Task: estimate the HSE06 with spin-orbit coupling result for KBaHgBi (F-43m, #216).
Answer: HSE06+SOC band gap 0.77 eV, VBM spin splitting (HSE06) 81 meV, Rashba parameter at the valence band maximum (HSE06) 1.58 eV Å, proportion of spin along one axis at the top of the valence band (HSE06 functional) 50 %, overall proportion of VBM spin polarization along one axis from HSE06 33 % and CB-edge spin splitting Δc from HSE06 12 meV

Q: What does HSE06 with spin-orbit coupling give for Cs2GeI2Br4 (I4/mmm, #139)?
A: The HSE06+SOC band gap is 0.54 eV, the VBM spin splitting (HSE06) is 0.000 meV, the Rashba parameter at the valence band maximum (HSE06) is 0.00 eV Å, the CB-edge spin splitting Δc from HSE06 is 0.000 meV, the HSE06 conduction-band-edge Rashba constant is 0.00 eV Å and the valley splitting at the valence band maximum (HSE06) is 0.000 meV.

Task: estimate the HSE06 with spin-orbit coupling result for Li3CuO2 (Ibam).
Answer: HSE06+SOC band gap 3.11 eV, VBM spin splitting (HSE06) 0.000 meV, Rashba parameter at the valence band maximum (HSE06) 0.00 eV Å, CB-edge spin splitting Δc from HSE06 0.000 meV, HSE06 conduction-band-edge Rashba constant 0.00 eV Å and valley splitting at the valence band maximum (HSE06) 0.000 meV

Task: estimate the HSE06 with spin-orbit coupling result for Li2CuSb (F-43m).
Answer: HSE06+SOC band gap 0.75 eV, HSE06 valence-band split-off gap Δso 0.616 eV, VBM spin splitting (HSE06) 0.000 meV, CB-edge spin splitting Δc from HSE06 0.000 meV, HSE06 conduction-band-edge Rashba constant 0.03 eV Å and valley splitting at the valence band maximum (HSE06) 0.000 meV

Task: estimate the HSE06 with spin-orbit coupling result for CsCuZrTe3 (Cmcm, #63).
Answer: HSE06+SOC band gap 0.00 eV

Q: What does HSE06 with spin-orbit coupling give for Cs3Bi (Fm-3m)?
A: The HSE06+SOC band gap is 0.53 eV, the VBM spin splitting (HSE06) is 0.000 meV, the Rashba parameter at the valence band maximum (HSE06) is 0.00 eV Å, the CB-edge spin splitting Δc from HSE06 is 0.000 meV, the HSE06 conduction-band-edge Rashba constant is 0.00 eV Å and the valley splitting at the valence band maximum (HSE06) is 0.000 meV.
In experiments on Cs3Bi (Fm-3m), the band gap is 0.55 eV (β).

Task: estimate the HSE06 with spin-orbit coupling result for PaCI (P4/nmm, #129).
Answer: HSE06+SOC band gap 1.68 eV, VBM spin splitting (HSE06) 0.000 meV, Rashba parameter at the valence band maximum (HSE06) 0.00 eV Å, CB-edge spin splitting Δc from HSE06 0.000 meV, HSE06 conduction-band-edge Rashba constant 0.00 eV Å and valley splitting at the valence band maximum (HSE06) 0.000 meV

Task: estimate the HSE06 with spin-orbit coupling result for MgZnS2 (I-42d).
Answer: HSE06+SOC band gap 3.91 eV, HSE06 valence-band split-off gap Δso 0.083 eV, VBM spin splitting (HSE06) 0.000 meV, Rashba parameter at the valence band maximum (HSE06) 0.02 eV Å, CB-edge spin splitting Δc from HSE06 0.000 meV and HSE06 conduction-band-edge Rashba constant 0.00 eV Å

Q: What does HSE06 with spin-orbit coupling give for Ba2AcNbO6 (P2_1/c, #14)?
A: The HSE06+SOC band gap is 4.52 eV, the VBM spin splitting (HSE06) is 0.000 meV, the Rashba parameter at the valence band maximum (HSE06) is 0.00 eV Å, the CB-edge spin splitting Δc from HSE06 is 0.000 meV, the HSE06 conduction-band-edge Rashba constant is 0.00 eV Å and the valley splitting at the valence band maximum (HSE06) is 0.000 meV.

Task: estimate the HSE06 with spin-orbit coupling result for RbNa2AuS2 (C2/c).
Answer: HSE06+SOC band gap 3.48 eV, VBM spin splitting (HSE06) 0.000 meV, Rashba parameter at the valence band maximum (HSE06) 0.00 eV Å, CB-edge spin splitting Δc from HSE06 0.000 meV, HSE06 conduction-band-edge Rashba constant 0.00 eV Å and valley splitting at the valence band maximum (HSE06) 0.000 meV

Task: estimate the HSE06 with spin-orbit coupling result for TlCaBr3 (Pnma).
Answer: HSE06+SOC band gap 4.50 eV, VBM spin splitting (HSE06) 0.000 meV, Rashba parameter at the valence band maximum (HSE06) 0.00 eV Å, CB-edge spin splitting Δc from HSE06 0.000 meV, HSE06 conduction-band-edge Rashba constant 0.00 eV Å and valley splitting at the valence band maximum (HSE06) 0.000 meV

Q: What does HSE06 with spin-orbit coupling give for NaIn4Br5 (Immm, #71)?
A: The HSE06+SOC band gap is 1.04 eV, the VBM spin splitting (HSE06) is 0.000 meV, the Rashba parameter at the valence band maximum (HSE06) is 0.00 eV Å, the CB-edge spin splitting Δc from HSE06 is 0.000 meV, the HSE06 conduction-band-edge Rashba constant is 0.00 eV Å and the valley splitting at the valence band maximum (HSE06) is 0.000 meV.